First-principles data

According to PET-MAD (a learned potential), O₂ on O-precovered 1 ML Re/Os(0001) (3/4 ML O, -0.8% strain) has an O₂ dissociation activation energy Ea of 0.00 eV and an adsorption energy of dissociatively adsorbed O₂ of -7.36 eV.
According to DFT-r2SCAN, a Σ7(123) grain boundary in W with O at interstitial site 1 has a segregation energy per defect of -3.26 eV and a volume expansion per unit boundary area of 0.436 Å.
According to PET-MAD (a learned potential), atomic oxygen on a -2.5% strained Sc(0001) surface has an adsorption energy of atomic oxygen at 1/4 monolayer coverage of -7.53 eV, an oxygen adsorption energy for the coverage step from 1/4 to 1/2 ML of -7.16 eV, a ΔE_ads(O, 1/2 → 1 ML) of -7.15 eV and a perpendicular stretch frequency ν⊥ of O adatoms at 1/4 ML of 411 cm-1.
According to r2SCAN (VASP, relaxed), the In_Si defect coordinated to 1 Ti and 4 Si at site 1 in plane 1 of Si/a-Ti₀.₅₀Si₀.₅₀ junction sample 10 has an energy change on segregation from the bulk of -0.831 eV, a change in n-type Schottky barrier height of 0.0693 eV and a volume increase due to the dopant of 8.88 Å^3.
According to OrbMol (a learned potential, on PBE0 structures), the insertion of C(OH)(CH3) into H3C-SnH3 has an energy of the insertion transition state relative to the free reactants of 35.82 kJ/mol, a ΔrE of -223.33 kJ/mol and a ΔEST of the inserting species of 135.38 kJ/mol.
According to ωB97M-V (Psi4), the SiHCl + H₃Si–NH₂ insertion reaction has a binding energy Eb of the complex of 87.29 kJ/mol, an energy of the insertion transition state relative to the free reactants of -19.72 kJ/mol and a ΔrE of -192.23 kJ/mol.
At the OrbMol (a learned potential, on PBE0 structures) level, the InF + H₃Si–OH insertion reaction shows a binding energy Eb of the complex of 46.52 kJ/mol, an energy of the insertion transition state relative to the free reactants of 178.54 kJ/mol and a ΔrE of 97.98 kJ/mol.
According to PET-MAD (a learned potential), a Σ11(113) grain boundary in Rh with S for its roomy atom has a segregation energy per defect of -1.07 eV, a grain-boundary energy γGB of -0.997 J m⁻² and a volume expansion per unit boundary area of 1.19 Å.
At the PET-MAD (a learned potential) level, a (10-12) grain boundary in Ru with C in hole 1 and its roomy atom taken out, in a 2-fold cell shows a segregation energy per defect of -0.352 eV, a grain-boundary energy γGB of 1.46 J m⁻² and a volume expansion per unit boundary area of 0.564 Å.
According to HSE06 (our DFT code, free layers: 2, k points: 12, layers: 4), atomic oxygen on a +2% strained Al(111) surface has an adsorption energy of atomic oxygen at 1/4 monolayer coverage of -4.46 eV, an oxygen adsorption energy for the coverage step from 1/4 to 1/2 ML of -4.90 eV, a ΔE_ads(O, 1/2 → 1 ML) of -5.15 eV and a work function change at 1/4 ML of -0.11 eV.
According to r2SCAN (VASP, relaxed), gallium substituted for silicon at site 5 (next to 1 Ti and 4 Si) in atomic layer 1 of wide sample 6 of an amorphous Ti₀.₅₀Si₀.₅₀ contact on silicon has an energy change on segregation from the bulk of -1.01 eV, a change in n-type Schottky barrier height of 0.0527 eV and a volume increase due to the dopant of 6.33 Å^3.
According to PET-MAD (a learned potential), S migration along the Sn–Te–Ge path at the Si(111)/SiO₂ interface, with Sn, Te and Ge replacing Si¹⁺, O and Si⁴⁺, respectively (model C, across 30, Si–O–Si angle 144°) has a final-state energy relative to the initial state of the hop of 0.144 eV and a migration barrier of 0.779 eV.
According to CCSD(T) (PySCF, jul-cc-pV(D+d)Z), the AlBr + H₃Sn–PH₂ insertion reaction has a binding energy Eb of the complex of 12.06 kJ/mol, an energy of the insertion transition state relative to the free reactants of 76.16 kJ/mol and a ΔrE of -94.61 kJ/mol.
According to PET-MAD (a learned potential), the S-doped Cu Σ13(510) boundary (dopant on the loose substitutional site) has a segregation energy per defect of -0.691 eV, a grain-boundary energy γGB of 0.589 J m⁻² and a volume expansion per unit boundary area of 0.786 Å.
At the BEEF-vdW (VASP) level, atomic oxygen on a +5% strained Re(0001) surface shows an adsorption energy of atomic oxygen at 1/4 monolayer coverage of -3.70 eV, an oxygen adsorption energy for the coverage step from 1/4 to 1/2 ML of -3.58 eV, a ΔE_ads(O, 1/2 → 1 ML) of -3.14 eV and a work function change at 1/4 ML of 0.08 eV.
According to PET-MAD (a learned potential), Si hopping along C(for Si²⁺)-O-Si³⁺ at a Si(111)/SiO2 interface, model A (across 12: Si-O-Si 135°) has a formation energy with respect to the atom in crystalline silicon of 0.683 eV and a migration barrier of 3.12 eV.
At the PET-MAD (a learned potential) level, the Si atom jump along Si(1+)–O–Si(4+) (across 8, θ(Si–O–Si) = 135°) in Si(110)/SiO₂ interface model A at a strain of -0.1% shows a formation energy with respect to the atom in crystalline silicon of 2.57 eV and a final-state energy relative to the initial state of the hop of 1.58 eV.
At the PET-MAD (a learned potential) level, lead diffusing via Si⁰–Si³⁺–O at the SiO₂/Si(001) interface (model A, entry 37, Si–Si bond length 2.33 Å, Si–O–Si bond angle 143°) shows a formation energy with respect to the atom in crystalline silicon of 3.06 eV and a final-state energy relative to the initial state of the hop of 1.25 eV.
According to the mean of r2SCAN and BEEF-vdW, an oxygen adlayer on a Pt(ML)/Pt/Pd(111) stack subjected to +2.2% strain has an adsorption energy of atomic oxygen at 1/4 monolayer coverage of -1.26 eV, an oxygen adsorption energy for the coverage step from 1/4 to 1/2 ML of -0.744 eV, a work function change at 1/4 ML of 0.18 eV, a perpendicular stretch frequency ν⊥ of O adatoms at 1/4 ML of 433 cm-1 and an energy of surface–subsurface layer interchange in the presence of chemisorbed O of 0.00 eV/atom.
At the OrbMol (a learned potential, on PBE0 structures) level, the Al(NH₂) + H₃Si–NH₂ insertion reaction shows a binding energy Eb of the complex of 22.77 kJ/mol, an energy of the insertion transition state relative to the free reactants of 59.67 kJ/mol and a ΔrE of -129.49 kJ/mol.
At the HSE06 + spin-orbit coupling level, the boron dopant replacing silicon at site 1 of atomic plane 4 (coordinated by 4 Si) at the interface between silicon and amorphous Co₀.₅₀Si₀.₅₀, sample 3 shows an energy change on segregation from the bulk of -0.409 eV and a change in n-type Schottky barrier height of 0.929 eV.
At the PET-MAD (a learned potential) level, the Ru (31-40) grain boundary (structure 2) with S at interstitial site 1 shows a segregation energy per defect of -1.58 eV, a grain-boundary energy γGB of 1.11 J m⁻² and a volume expansion per unit boundary area of 0.522 Å.
According to a tunnelling model on HSE06 + spin-orbit coupling, the Se_Si defect coordinated to 1 Ti and 4 Si at site 2 in plane 2 of Si/a-Ti₀.₅₀Si₀.₅₀ junction sample 3 has a log₁₀ of the contact resistance-area product in Ω·cm² of -9.32.
At the OrbMol (a learned potential, on PBE0 structures) level, the CCl(OH) + H₃Si–SiH₃ insertion reaction shows an energy of the insertion transition state relative to the free reactants of 36.49 kJ/mol, a ΔrE of -217.04 kJ/mol and a ΔEST of the inserting species of 171.55 kJ/mol.